wurtzite AlN, N on the Al site (N<sub>Al</sub>), net spin 1 μB at charge +1 and 0 μB at charge 0 by r2SCAN (remark: the carrier changes its orbital on the way; one vibration describes it poorly; from an extrapolated curve; such barriers missed their lab check, and real ones can be far lower) -> classical capture barrier from the configuration-coordinate curves (hole capture at charge 0) 0.00 eV
amorphous InGaZnO4 (cooled at 3 K/ps), Ga atom (bonded to 4 O; 2.71 Å from the defect) at an O vacancy holding one H (charge +1; as H on metal; the missing O was bonded to 3 Ga; nearest metals Ga at 1.6 Å, Ga at 2.1 Å, Ga at 2.7 Å, Ga at 2.8 Å and In at 3.3 Å) by HSE06 on r²SCAN geometries (remark: such values missed their lab check; a learned potential made the glass; includes a lasting rearrangement of the glass) -> quadrupole coupling C_Q of ⁷¹Ga 17.8 MHz